Simulation summary

| compound | symmetry | system | functional | remark | result |
|---|---|---|---|---|---|
| AlSb (aluminum antimonide) | #216 | Au substituting for Al | HSE | may be too deep | emission FWHM at 300 K for electron capture in charge state -1 0.21 eV |
| indium gallium oxide (amorphous, 3 In per 1 Ga) | - | O atom (bonded to 2 In and 1 Ga; 3.95 Å from the defect) at interstitial H (charge -1; as a hydroxyl; nearest metals Ga at 2.3 Å, In at 2.4 Å, Ga at 2.6 Å, In at 2.6 Å and In at 3.4 Å) | HSE06 on r2SCAN geometries | such values missed their lab check; a learned potential made the glass; it may ionize in a larger cell; metals trap two of the electrons, and in HSE06 such forms are almost never as stable as charge +1 | ¹⁷O C_Q 4.93 MHz |
| CH3CH2O adsorbed on Rh(111) precovered with 2.5 Me-amd per nm² | - | 1.57 nm² cell, Me-amd: N,N'-dimethylacetamidinate | r2SCAN+rVV10//rev-vdW-DF2 | the same calculation in rev-vdW-DF2 missed its lab check on clean surfaces; the slab's lower magnetic state isn't used | formation energy relative to CH4(g), H2O(g) and H2(g) 1.22 eV |
| bare Mo(110) | - | band of the antisymmetric deformation of CH3 bonded to Mo and Si (mixed with the umbrella of CH3 bonded to Mo and Si; the lower in wavenumber of 2 such; one mode per cell) at the reacting site before the step Cl* + SiMe3* → SiMe3Cl (earlier: SiMe3Cl dissociates at its bond to Cl), 1.1 nm² cell | rev-vdW-DF2 | not checked against measurements | absolute IR intensity A per cell (E-field perpendicular to the surface) 0.0 km/mol |
| clean Ir(100) surface after uptake of 0.9 Br atoms/nm² | - | 1.18 nm² cell | r2SCAN+rVV10 | from a provisional projection | mean Br-Ir ICOHP for added Br bonded to 4 Ir -1.41 eV; mean bromine–iridium bond order (ICOBI) for added bromine bound to 4 Ir 0.22 |
| Nb2N (diniobium nitride) | #162 | F_i migration, in the fastest direction, within the (001) plane, under 1 bar of F2, as if the solution stayed dilute and no compound formed | r2SCAN+rVV10 + harmonic transition-state theory on rescaled r2SCAN geometries and vibrations | not checked against measurements; one hop wasn't confirmed by a DFT saddle, so a barrier may be higher; beyond the dilute limit, so only a formal value | log10 permeability in atoms/(m·s) at 100 °C 21.0; log10 permeability in atoms/(m·s) at 400 °C 19.4; log10 permeability in atoms/(m·s) at 800 °C 18.8 |
| clean (10-10)-oriented GaN surface | - | reacted AlMe3 (split into CH3Al (on Ga and N) and 2 × CH3 (on Ga)), coverage 1.01 per nm² | r2SCAN on r2SCAN+rVV10 geometries | other products may be lower | vacuum-level shift upon adsorption (vs. the adsorbate-free surface) -0.28 eV |
| Hf (hafnium) | #194 | in shear on (0001) along [1-100], other stresses relaxed | r²SCAN | - | true shear stress at a shear strain of 1.4% 0.87 GPa; true shear stress at a shear strain of 3.5% 2.16 GPa; true shear stress at a shear strain of 7% 4.12 GPa; true shear stress at a shear strain of 10.5% 5.62 GPa; true shear stress at a shear strain of 12.2% 6.11 GPa; true shear stress at a shear strain of 14% 6.43 GPa |
| a-SiOC with 9% C and no H, with a single Ag interstitial | - | charge 0, mean over cells | r2SCAN+rVV10 on r2SCAN geometries | not checked against measurements; the glass is a bond-switching model; a lower path may be missing | diffusion barrier for 10 Å of travel starting at the global-minimum site 0.91 eV |
| amorphous InGaZnO4 (cooled at 270 K/ps) | - | O atom (neighbours Ga at 1.81 Å (which has 4 O), In at 2.09 Å (6 O), In at 2.14 Å (6 O)), defect-free, quenched sample 6, 1 eV broadening, energy scale calibrated to ZnO's measured peak | r2SCAN with a full core hole | such values missed their lab check; a learned potential made the glass | O K-edge onset energy (σ = 0.25 Mb) 532.25 eV; spectral centroid Ec of the oxygen K-edge absorption in the range 528 to 548 eV 538.42 eV; O K-edge NEXAFS peak position (1st of 2) 534.4 eV; E_peak (O K-edge XAS, 2nd of 2 peaks) 539.4 eV |
| Hf(CH3O)(MeCp)2N adsorbed on Hf/N-terminated HfN(100) | - | - | rev-vdW-DF2 | this method missed its lab check | ΔE_form, energy zero set by solid Hf and CH4, H2O, NH3 and H2 gases 7.91 eV |
| zinc-blende indium phosphide | #216 | Ga interstitial defect, in the lowest form on its migration path | r²SCAN | this method missed its lab check | principal value of the isotropic elastic dipole tensor, P, for q = +3 and EF = E_VBM (positive = expansive) 11.1 eV |
| hydroxylated α-Al2O3(0001) surface with 15.3 bridging OH groups per nm² | - | band of the rock of CH3 bonded to Si (the highest in wavenumber of 3 such; one mode per cell) at the reacting site after the step O-H* + O-SiMe2(NMe2)* → (O)2SiMe2* + HNMe2 (earlier: SiMe2(NMe2)2 binds at O-H and loses NMe2 as HNMe2), 1.4 nm² cell | r2SCAN+rVV10 | such values missed their lab check in r2SCAN+rVV10; the product may have lower forms | harmonic frequency 860 cm-1 |
| bare Pt(111) | - | N atom (in C2H6N; bonded to 2 C, and to 2 Pt of the surface) of the adsorbed product of the step SiMe3* → SiMe2* + Me* (earlier: SiMe3(NMe2) dissociates at its bond to NMe2), coverage 0.94 per nm² | r2SCAN+rVV10 | the program warned about the relaxation's electronic state; the product may have lower forms | nitrogen–carbon bond length 1.47 Å; min. N-Pt bond length (to surface) 2.09 Å; longest N–Pt bond length to the surface 2.13 Å; height along the surface normal, measured from the adsorbate-free slab's topmost heavy atom 1.7 Å |
| gas-phase ligand exchange between InF3 and Al(N(CH3)2)3 to form In(N(CH3)2)F2 and Al(N(CH3)2)2F | - | - | ωB97M-V//ωB97X-D3(BJ) | not checked against measurements | ΔrH(298 K) -74.0 kJ mol⁻¹; Gibbs free energy of reaction at 100 °C and 1 bar -85.0 kJ mol⁻¹; Gibbs free energy of reaction at 200 °C and 1 bar -87.4 kJ mol⁻¹; Gibbs free energy of reaction at 300 °C and 1 bar -89.6 kJ mol⁻¹; Gibbs free energy of reaction at 400 °C and 1 bar -91.8 kJ mol⁻¹ |
| amorphous In-Zn oxide (In:Zn = 1:5) | - | Zn atom (bonded to 4 O; 3.78 Å from the defect) at interstitial H (charge -1; as a hydroxyl; nearest metals Zn at 2.3 Å, Zn at 2.5 Å, Zn at 2.5 Å, Zn at 2.5 Å and In at 2.8 Å) | HSE06 on r2SCAN geometries | such values missed their lab check; a learned potential made the glass; it may ionize in a larger cell; metals trap two of the electrons, and in HSE06 such forms are almost never as stable as charge +1; includes a lasting rearrangement of the glass | C_Q(⁶⁷Zn) 11.6 MHz |
| isolated Ag adatom on Os(0001) at an A step (square microfacet) | - | - | transition-state theory on RPBE with r2SCAN+rVV10's prefactor | the same calculation in r2SCAN+rVV10 missed its lab check on barriers | Γ_edge per path for hops along the step foot at 25 °C 3.3e+07 s⁻¹; Γ_edge per path for hops along the step foot at 100 °C 3.3e+08 s⁻¹; Γ_edge per path for hops along the step foot at 250 °C 4.7e+09 s⁻¹; Γ_edge per path for hops along the step foot at 400 °C 2e+10 s⁻¹ |
| zinc-blende gallium arsenide | #216 | vacancy-S pair (V_Ga–S_As), charge -1, spin 1/2, about Cs symmetry, nucleus: Ga with 4 As at 2.46 to 2.50 Å, 2.47 Å from the atom with the most spin, mean of 2 alike | HSE | the isotropic part lacks core polarization | ⁶⁹Ga A-tensor eigenvalue of least magnitude 16.4 MHz; intermediate-magnitude principal value of the ⁶⁹Ga hyperfine tensor 19.3 MHz; ⁶⁹Ga principal hyperfine coupling constant (largest in magnitude) 51.1 MHz |
| ordered Hf0.5Zr0.5O2 | #7 | Ta-Al pair (Ta_Hf–Al_Hf), polar orthorhombic phase, Hf and Zr in alternate (001) planes, charge +1, spin 1/2, about C1 symmetry, nucleus: Hf with 7 O at 2.02 to 2.47 Å, 2.47 Å from the atom with the most spin | r2SCAN on HSE06 geometries | - | integrated spin magnetization in the atom's Voronoi volume -0.006 electrons |
| m-hafnium oxide | - | Ca substituting for Hf, charge -1, spin 1/2, about C1 symmetry, nucleus: Ca with 7 O at 2.20 to 2.41 Å, part of the defect, 2.28 Å from the atom with the most spin | HSE | this charge is never the stable one; the isotropic part lacks core polarization | ⁴³Ca Fermi contact coupling 2.06 MHz; anisotropic ⁴³Ca hyperfine constant b (A∥ = a + 2b) -0.28 MHz |
| initial intermediate in aqueous-phase Si–O bond breaking by OH⁻ in the SiF3–OSiH3 cluster model of SiO2 | - | 6 further explicit waters, etchant at 1 mol/L, associative path; at this point: adduct | ωB97M-V/SMD//B3LYP-D4 | - | Wiberg index of the scissile Si–O bond to the leaving group 0.65; IAO atomic charge at the Si centre 1.99 e; IAO-derived partial atomic charge on the O being displaced -1.01 e |
| gallium zinc oxide (amorphous, 1 Ga per 5 Zn) | - | O atom (neighbours Ga at 1.79 Å (which has 4 O), Zn at 1.89 Å (3 O), Zn at 1.97 Å (4 O); 3.08 Å from the defect) at an O vacancy holding one H (charge 0; as H on metal; the missing O was bonded to 4 Zn; nearest metals Zn at 1.9 Å, Zn at 2.0 Å, Zn at 2.1 Å, Zn at 2.4 Å and Zn at 3.6 Å) | HSE06 on r2SCAN geometries | a learned potential made the glass; this form is never the stable one in HSE06 | Ns↑ − Ns↓ in the atom's PAW sphere 0.005 electrons; p-orbital spin population in the atom's PAW sphere 0.049 electrons |
| bixbyite In2O3 | Ia-3 | Os on In's site, on the In site with 6 O neighbours at a mean 2.18 Å, net spin 3 μB at charge +2 and 2 μB at charge +1 | r2SCAN + one-dimensional multiphonon theory with HSE06 coupling | from an extrapolated curve; depends on where the coupling is taken; such values missed their lab check badly, and real capture can be far faster | σn(T = 300 K) for direct multiphonon capture of an electron at a defect of charge +2 3.4e-15 cm² |
| β-silicon nitride | #176 | vacancy-Hf pair (V_N–Hf_Si), on the N site with 3 Si neighbours at a mean 1.73 Å, net spin 1 μB at charge 0 and 0 μB at charge -1 | r²SCAN | such values missed their lab check | Franck–Condon energy EFC in final charge state 0, from the ground-state geometry of initial charge state -1 0.72 eV; electron–phonon coupling strength (Huang–Rhys factor) in charge state 0, from the geometry of charge state -1 14; 1D effective phonon energy ħΩ, charge 0, 0/-1 CCD 41 meV; Franck–Condon energy EFC in final charge state -1, from the ground-state geometry of initial charge state 0 0.73 eV; electron–phonon coupling strength (Huang–Rhys factor) in charge state -1, from the geometry of charge state 0 14; 1D effective phonon energy ħΩ, charge -1, 0/-1 CCD 42 meV |